Calculated properties

crystal, space group, system, method, remark, result
BiCuBaSe₃(010) surface, "P2₁/m, No. 11", 10.4 Å thick, N12, -, ionisation energy 3.91 eV
Ga₂Y₄O, "I4/mmm, No. 139", -, r2SCAN+D3(BJ), -, cell volume per atom 22.7 Å^3/atom
Hf4PtPd, P4/mmm, "Zn substituting for Pt, 1 in 4", HSE06, -, average DOS within approximately ±0.4 eV of the Fermi level 0.510 states/eV per atom
Ta3C2, R-3c, "(10-11) surface, 6.7 Å film", PBEsol, -, average DOS within approximately ±0.2 eV of the Fermi level 0.603 states/eV per atom
Ba₄AsBr₅(100) surface, "Immm, No. 71", 4.9 Å thick, r2SCAN, -, mean NN distance 3.120 Å; slab thickness between the outermost nuclei 2.928 Å; shortest interatomic distance 2.956 Å
ordered Sc₀.₆Ga₀.₄N, -, "(001) thin film, approx. thickness: 8 Å, orientation: {110} (parent cubic basis), substitution: P for outermost N", MVS, -, vacuum work function 4.43 eV
InZnSiN₃, "Cc, No. 9", -, PET-MAD-S 1.6 (machine-learned potential), -, Voigt–Reuss–Hill shear modulus 90.34 GPa; polycrystalline Young's modulus (Hill) 231.5 GPa; Voigt-Reuss-Hill Poisson ratio ν_VRH 0.281; longitudinal sound velocity v_l (polycrystalline) 7.118 km/s; S-wave velocity of the polycrystalline material 3.928 km/s; elastic-constant Debye temperature T_D 571.9 K
TaCr₃Cu₂S₈, "P2/m, No. 10", "aluminum dopant on a chromium site (site 2 of 2), 1/6 substitution", HSE06, not the ground state, average DOS within approximately ±0.4 eV of the Fermi level 0.017 states/eV per atom; net spin magnetization integrated over the cell 15 μ_B; maximum spin magnetic moment on a single atom 2.891 μ_B
MoV₂, "Fd3̄m, No. 227", "neutral molybdenum vacancy, 24-atom cell, Mo-rich growth conditions", LDA, doubtful: it includes the strain energy of another functional's geometry, formation energy E_f 5.37 eV
GaNi₂Ca, "P6₃/mmc, No. 194", -, PBEsol, -, average DOS within approximately ±0.2 eV of the Fermi level 0.625 states/eV per atom
Cu₃Pt₄(100) surface, "I4/mmm, No. 139", 6.8 Å thick, r2SCAN+SOC, doubtful: it includes the strain energy of another functional's geometry, surface formation energy 1.92 J m-2
In3Ga3As2Sb4, C222, -, HSE12s, -, average DOS within approximately ±0.4 eV of the Fermi level 0.342 states/eV per atom
ZnNi₂Y, "Pmma, No. 51", "palladium dopant on a nickel site (11-fold site), 12.5% Pd doping", r2SCAN, -, lattice parameter along the a axis 4.962 Å; cell length b 3.990 Å; c 6.586 Å; mean dopant-site bond length (CN = 11) 2.683 Å; relative change in volume per atom 2.510 %
Zn₂Zr₃Sc₂, "R3m, No. 160", -, BEEF-vdW, doubtful: it includes the strain energy of another functional's geometry, formation enthalpy -0.15 eV atom⁻¹
CoAsO₄, "Pnc2, No. 30", "neutral cobalt vacancy, 48-atom supercell", r2SCAN, -, net spin magnetization integrated over the cell 3 μ_B; maximum spin magnetic moment on a single atom 0.558 μ_B
Ti₄MgN₅(001) surface, "Immm, No. 71", 22.4 Å thick, SevenNet-l3i5 (machine-learned potential), -, surface formation energy 2.50 J m-2
Rb2AgNbS4, Fddd, "(010) surface, 6.8 Å film", r2SCAN, -, surface formation energy 0.20 J m-2
AgCoRu₂(112̄0) surface, "P3m1, No. 156", 4.0 Å thick, r2SCAN, -, average DOS within approximately ±0.2 eV of the Fermi level 0.757 states/eV per atom; spin polarisation of the electronic states near the Fermi level -5.09 %; maximum spin magnetic moment on a single atom 2.110 μ_B
ordered Zr₀.₅Ti₀.₅N, "P4mm, No. 99", "tin dopant on a titanium site (site 2 of 4), 12.5% Sn doping", r2SCAN+SOC, -, average DOS within approximately ±0.4 eV of the Fermi level 0.416 states/eV per atom
Zr2Rh3Si, R-3m, "neutral N interstitial, 24-atom cell, from the pure elements", PET-MAD-S 1.6 (machine-learned potential), -, formation energy E_f -0.08 eV
ordered Cd₀.₈Zn₀.₂S(112̄0) surface, "R3m, No. 160", 6.1 Å thick, r2SCAN+D4+SOC, doubtful: it includes the strain energy of another functional's geometry, surface formation energy 0.57 J m-2
CaPd2GeSi, I4mm, "(100) surface, 6.3 Å film", HSEsol+SOC, doubtful: it includes the strain energy of another functional's geometry, surface formation energy 1.24 J m-2
AgMgCl₃, "R3̄, No. 148", -, r2SCAN+D3(BJ), -, electron effective mass m* 0.36 m₀
Sr4Ca3, -, "(110) film, about 10 Å thick ({110} on the underlying cubic axes)", r2SCAN, -, vacuum work function 2.63 eV
Y₈Te, "P6̄2m, No. 189", "lutetium dopant on an yttrium site (12-fold site), 1/24 substitution", r2SCAN+rVV10, -, average DOS within approximately ±0.4 eV of the Fermi level 1.112 states/eV per atom
SnPtMg₂, "P4/mmm, No. 123", -, LDA, without LO-TO splitting, maximum zone-center phonon frequency (no LO-TO splitting) 283 1/cm
MgAu2Bi, P4/mmm, "(110) surface, 7.3 Å film", r2SCAN+D4, doubtful: it includes the strain energy of another functional's geometry, surface formation energy 0.71 J m-2
Y3Ga2Sn2, C2/m, -, r2SCAN, -, formation enthalpy -0.79 eV atom⁻¹
Ti3B2, P4/mbm, -, HSEsol, -, average DOS within approximately ±0.4 eV of the Fermi level 0.741 states/eV per atom
Al₂In₃N₄As, "R3m, No. 160", -, HSE06, doubtful: it includes the strain energy of another functional's geometry, formation enthalpy -0.25 eV atom⁻¹
Mo₂W₂TaSi₁₀, "I4/mmm, No. 139", "tin dopant on a silicon site (next to 5 Si, 1 Ta and 4 W), 2.5% Sn doping", PBEsol, -, average DOS within approximately ±0.4 eV of the Fermi level 0.183 states/eV per atom
Pd₅Pt(112̄0) surface, "P6̄m2, No. 187", 5.4 Å thick, r2SCAN, -, mean NN distance 2.632 Å; slab thickness between the outermost nuclei 4.026 Å; shortest interatomic distance 2.486 Å